First-principles data

tetragonal RuNi$_{2}$AgAl$_{4}$ [P4/mmm], neutral nickel vacancy (site 1 of 2), 32-atom host supercell
functional: LDA
electronic density of states near the Fermi level (within about 0.4 eV): 0.431 states/eV per atom

CrB-type zirconium monosilicide, neutral zirconium-on-silicon antisite defect, 28-atom host supercell
functional: GGA-PBE
electronic density of states near the Fermi level (within about 0.4 eV): 0.458 states/eV per atom

trigonal GaAlN$_{2}$ [P3m1]
functional: SCAN
remark: doubtful: it includes the strain energy of another functional's geometry
ΔE$_{f}$: -1.16 eV atom⁻¹

SiGeN2O [P21], Sb substituting for Ge, 1 in 6
functional: HSE06@PBE
calculated gap between the highest occupied and lowest unoccupied levels: 1.322 eV
total magnetization of the cell: 1 Bohr magnetons
highest spin moment of any atom: 0.182 Bohr magnetons

2H-copper(I) gallium oxide
functional: PBE0
calculated widest gap in the density of states around E$_{F}$: 3.319 eV
calculated gap between the highest occupied and lowest unoccupied levels: 3.319 eV
experimental value: CuGaO2 (delafossite): optical gap 3.6 eV (direct absorption edge)

orthorhombic WMo$_{2}$VS$_{8}$ [Imm2]
functional: LDA
electronic density of states near the Fermi level (within about 0.4 eV): 0.235 states/eV per atom

cubic Ti$_{4}$Sb$_{3}$ [I$\bar{4}$3d], cadmium replacing antimony, on 1 of 12 sublattice sites
functional: GGA-PBEsol
electronic density of states near the Fermi level (within about 0.4 eV): 0.873 states/eV per atom

orthorhombic TaTi$_{3}$Si$_{4}$ [Pmmm], neutral titanium vacancy (site 1 of 3), 32-atom supercell, elemental reference states
functional: GGA-PBE
formation energy: 1.99 eV